compound, space group, method, result, observed
orthorhombic ZrTi₁₂Sn₃, "Pmmm, #47", DFT (r2SCAN), density of states at the Fermi energy 0.97 per eV per atom, -
tetragonal Sc₂MnAl, "P4/mmm, #123", DFT (r2SCAN), "absorption cross section per particle volume (C_abs/V) for a small sphere immersed in water, 400 to 700 nm 18 μm²/μm³; absorption cross section per particle volume (C_abs/V) for a small sphere immersed in water, 700 to 1350 nm 7.5 μm²/μm³", -
triclinic Sn₂W₃Cl₁₄, "P1, #1", r²SCAN+U+rVV10, atomic volume 27 Å³/atom, -
VNi14Sn, P4/mmm, DFT (r2SCAN), mean Bader atomic volume of vanadium 9.4 Å3; mean Bader atomic volume of nickel 11.1 Å3; mean Bader atomic volume of tin 13.9 Å3, -
tetragonal TaNbMnRu, "P4mm, #99", DFT (r2SCAN), 450 nm reflectance 59 %; 550 nm reflectance 55 %; 633 nm reflectance 54 %; 650 nm reflectance 54 %, -
triclinic Sc(NO₃)₂(OH)·3H₂O, "P1̄, #2", r²SCAN+rVV10, shear elastic modulus 10.5 GPa; Young's modulus E 27.2 GPa; Poisson ratio 0.29; D_calc 2.11 g cm⁻³; bulk modulus −V(∂P/∂V) 17.2 GPa; universal anisotropy index A^U 3.6, density = 1.889 g/cm³ (triclinic)
Sr2ZnScO5, Cmc21, DFT (r2SCAN), Sc quadrupolar coupling magnitude 16.0 MHz; position of the highest-frequency peak in the scandium NQR spectrum 3.30 MHz, -
orthorhombic TaFeCoNi, "Pmmm, #47", DFT (r2SCAN), electric field gradient V_zz at Co 1.84 ×10²¹ V/m²; EFG asymmetry parameter η at the Co site 0.25; Co quadrupolar coupling magnitude 18.7 MHz; position of the highest-frequency peak in the cobalt NQR spectrum 3.99 MHz; electric field gradient V_zz at Ni 1.43 ×10²¹ V/m²; EFG asymmetry parameter η at the Ni site 0.75, -
monoclinic Cs₃Ca(AsO₄)₂, "C2/m, #12", DFT (r2SCAN), m*_DOS (electrons) 3.3 m₀; CB effective density of states at room temperature 1.5e+20 cm^-3; E(next same-spin CB) − E(lowest CB) 4.36 eV; spin splitting between the conduction band edges 4.20 eV; hole mass 4.4 m₀; m_h* (DOS) 5.1 m₀, -
cubic ZrNiPdGa, "F4̄3m, #216", DFT (r2SCAN), 450 nm reflectance 43 %; 550 nm reflectance 44 %; 633 nm reflectance 44 %; 650 nm reflectance 42 %, -
Ta2Nb3Mo3, Immm, DFT (r2SCAN), stiffness matrix element C11 353 GPa; stiffness matrix element C12 145 GPa; stiffness matrix element C13 146 GPa; stiffness matrix element C22 287 GPa; stiffness matrix element C23 187 GPa; stiffness matrix element C33 336 GPa, -
monoclinic C₄H₁₈CaCl₂O₈, "C2/c, #15", r²SCAN+rVV10, energy above the hull (EAH) 95 meV/atom; crystal binding energy relative to isolated atoms 4.02 eV atom⁻¹; D_calc 1.70 g cm⁻³, -